Task: estimate the r2SCAN+rVV10 result for I4/mcm Mo5Si3(100) on I4/mcm W5Si3(100), fit 3.
Answer: ideal work of separation (W_sep) 5.72 J m-2, shortest interatomic distance across the interface 2.51 Å and contact potential difference (CPD) -0.258 eV

Q: What does r2SCAN+rVV10 give for a film of SrPd2 (100) (Fd-3m) on NaInS2 (10-14) (R-3m)?
A: The shortest interatomic distance across the interface is 2.45 Å and the interfacial dipole energy is 0.299 eV.

Task: estimate the r2SCAN+rVV10 with HSE06 band edges result for CuPN2 (101) (I-42d) on a KBr (100) (Fm-3m) substrate.
Answer: valence band offset of CuPN2 with respect to KBr 1.07 eV and conduction band offset of CuPN2 with respect to KBr -1.15 eV

Task: estimate the r2SCAN+rVV10 with HSE06 band edges result for a MgAl2S4/MoSTe heterobilayer (remark: this method failed a lab check: barrier for holes).
Answer: valence band offset of MoSTe with respect to MgAl2S4 1.21 eV

Task: estimate the r2SCAN+rVV10 result for a film of Cu2HgSiTe4 (110) (I-42m) on WSe2 (0001) (P63/mmc).
Answer: ideal work of separation (W_sep) 0.212 J m-2, shortest interatomic distance across the interface 2.47 Å and interfacial dipole energy 0.589 eV

Q: What does r2SCAN+rVV10 give for Pm-3m NbIr3(100) on I-4m2 KGa3(112) (remark: this method failed a lab check: work of separation)?
A: The ideal work of separation (W_sep) is 3.65 J m-2.

Q: What does r2SCAN+rVV10 give for P-4m2 InGaSb2(100) [zincblende (110)] on I-42d CuInSe2(101)?
A: The ideal work of separation (W_sep) is 0.697 J m-2, the shortest interatomic distance across the interface is 2.66 Å and the interfacial dipole energy is -0.579 eV.

Q: What does r2SCAN+rVV10 give for a film of IrGe (011) (Pnma) on MoO2 (10-1) (P21/c)?
A: The ideal work of separation (W_sep) is 0.989 J m-2, the shortest interatomic distance across the interface is 1.82 Å and the contact potential difference (CPD) is -0.00662 eV.

Q: What does r2SCAN+rVV10 give for a film of VH2 (111) (Fm-3m) on MoTe2 (0001) (P63/mmc) (remark: this method failed a lab check: work of separation)?
A: The ideal work of separation (W_sep) is 0.498 J m-2.

Q: What does r2SCAN+rVV10 give for a film of AgAlTe2 (110) (I-42d) on TlInS2 (10-10) (P63/mmc)?
A: The ideal work of separation (W_sep) is 0.299 J m-2, the shortest interatomic distance across the interface is 2.27 Å and the interfacial dipole energy is 0.925 eV.

Task: estimate the HSE06 with spin-orbit coupling where it matters, at 300 K result for Ba2CaP2 in Cmcm.
Answer: density of states effective mass for electrons m_de with the HSE06 hybrid functional 0.48 m0

Task: estimate the HSE06 + spin-orbit coupling result for In0.5Ga0.5P/In0.5Al0.3125Ga0.1875As0.125P0.875 on GaAs(001).
Answer: conduction band offset of In0.5Al0.3125Ga0.1875As0.125P0.875 with respect to In0.5Ga0.5P 0.116 eV, valence band offset of In0.5Ga0.5P with respect to In0.5Al0.3125Ga0.1875As0.125P0.875 0.0809 eV, calculated band gap of In0.5Ga0.5P 1.94 eV and calculated band gap of In0.5Al0.3125Ga0.1875As0.125P0.875 2.14 eV